| crystal | method | remark | result |
|---|---|---|---|
| melt-quenched amorphous Y₂O₃–HfO₂–Al₂O₃–SiO₂ (21.7 mol% Y₂O₃, 40.6 mol% HfO₂, 18.2 mol% Al₂O₃, 19.6 mol% SiO₂) | r2SCAN+rVV10 | a learned potential made the glass | material density 5.769 g/cm^3; modulus of elasticity in tension 126 GPa; cation coordination number (mean) 5.63; average bond length d_avg 2.077 angstrom; energy of formation -3.55 eV atom⁻¹ |
| melt-quenched amorphous Se₇₀Sb₂₁Ge₉ | r2SCAN with HSE06's shift | a learned potential made the glass | refractive index (1550 nm) 2.888 |